phonons alone in PBEsol, at 300 K predicts that Ca2YbGa2H2 [I4/mmm] has an electron λ_mfp(300 K) of 5.8 nm.
r2SCAN predicts that LaAgTa2O7 [I-4m2] has a formation energy per atom of -2.88 eV per atom.
r2SCAN predicts that Nb5GaSn2 [No. 140] has a total magnetic moment per atom of 0.00 Bohr magnetons per atom.
r2SCAN predicts that Cs6HgC48 [No. 191] has a density of 3.39 g/cm3, a ΔE vs. competing phases of 10 meV atom⁻¹, a cohesive energy (E_coh) of 6.80 eV per atom and a N(EF) of 0.21 per eV per atom.